Formula	Symmetry	Theory	Net moment [μB/atom]
chalcopyrite copper aluminum sulfide	-	HSE06	0.00
Hf$_4$OS	P6$_3$/mmc	r²SCAN	0.00
C11b Ni$_2$Ta	-	GGA-PBE	0.00
Li2PbO3	C2/c	HSE06+D3	0.00
K$_2$SiF$_6$ (potassium fluorosilicate)	P$\bar{3}$m1	r²SCAN	0.00
BrIMn	P222$_1$	r2SCAN+rVV10	0.00
BaFeO$_4$ (barium ferrate)	I4$_1$/amd	r2SCAN+U	0.00
Be$_3$CaO$_4$	Ama2	r²SCAN	0.00